4H-silicon carbide, carbon self-interstitial paired with an arsenic dopant on a silicon site, 4H polytype, charge 0, spin 1/2, on the hexagonal site of Si, about Cs symmetry, nucleus: C with 1 C at 1.40 Å and 3 Si at 1.83 to 1.88 Å, 1.4 Å from the atom with the most spin / HSE06 / principal ¹³C hyperfine value (smallest in size) -16.0 MHz / principal ¹³C hyperfine value (middle in size) -18.6 MHz / principal ¹³C hyperfine value (largest in size) 21.8 MHz / core-polarization part of the isotropic ¹³C hyperfine coupling -12.9 MHz
cubic diamond (carbon), copper on a lattice site, charge +1, spin 1, about C3v symmetry, nucleus: C with 4 C at 1.54 to 1.56 Å, 2.95 Å from the atom with the most spin, mean of 3 alike / HSE06 / principal ¹³C hyperfine value (smallest in size) 2.58 MHz / principal ¹³C hyperfine value (middle in size) 3.90 MHz / principal ¹³C hyperfine value (largest in size) 4.28 MHz / core-polarization part of the isotropic ¹³C hyperfine coupling -0.82 MHz